First-principles data

Q: What does DFT (PBEsol) give for Sn₂CSi₅ (Cmm2, No. 35)?
A: The calculated band-gap energy is 0.00 eV.